Computed values

| formula | symmetry | theory | remark | result |
|---|---|---|---|---|
| ZrNbFe | Amm2 | r²SCAN | metallic, and in good metals electrons carry most of the heat | bulk over shear modulus 3.00; longitudinal sound speed 5.00 km/s; transverse sound speed 2.40 km/s; mean sound speed 2.70 km/s; Debye temperature 309 K; minimum lattice thermal conductivity 0.81 W/(m K) |
| Na$_{3}$Sc$_{3}$ZrSe$_{8}$ | R$\bar{3}$m | r2SCAN+SOC | - | valence spin splitting 0.00 meV; valence spin splitting coefficient α 0.00 eV Å; conduction spin splitting 0.00 meV; conduction spin splitting coefficient α 0.00 eV Å |
| SrTiNbIr$_{2}$ | I$\bar{4}$m2 | r²SCAN | - | permittivity at 633 nm (ε1) 5.3; permittivity at 633 nm (ε2) 16 |
| Ba2Ag3Ga | Imm2 | r²SCAN | - | states at the Fermi level 0.64 per eV per atom |